Simulation summary

- bare NiSi(010), in the setting Pnma, whose b is the shortest axis, surface Ni atom (bonded to 4 Si, and to Cl and Hf of the adsorbate; 0.3 Å above the adsorbate-free surface's top heavy atom) beside intact adsorbed HfCl4, coverage 0.89 per nm²: PBEsol ΔSCF on r²SCAN+rVV10 geometries (remark: its lab check passed, but had no case like this; the thin slab distorts; the surface is metastable, as it has a lower form; its calibration, in a metal, may not carry over) EB(Ni 2p3/2) (EF = 0, calibrated to one experimental line) 852.96 eV
- clean NiAl(110), surface Ni atom (bonded to 6 Al and 4 Ni, and to Si of the adsorbate; 0.1 Å below the adsorbate-free surface's top heavy atom) beside reacted Si2Cl6 (split into Cl5Si2 (on Ni) and Cl (on Al and Ni)), coverage 1.08 per nm²: PBEsol ΔSCF on r²SCAN+rVV10 geometries (remark: its lab check passed, but had no case like this; other products may be lower) EB(Ni 2p3/2) (EF = 0, calibrated to one experimental line) 853.43 eV, Ni 2p3/2 binding energy shift relative to the substrate peak 0.56 eV
- gaseous bis(1-dimethylamino-2-propoxo)nickel (Ni(dmap)2), Ni atom (bonded to 2 O and 2 N), isolated molecule: RPBE ΔSCF on r²SCAN+rVV10 geometries (remark: its lab check passed, but lacked some of these elements; its calibration, in a metal, may not carry over; functionals disagree widely; less sure for a transition metal in a compound) nickel 2p3/2 ionisation energy referred to the vacuum level and calibrated against one measured line 858.63 eV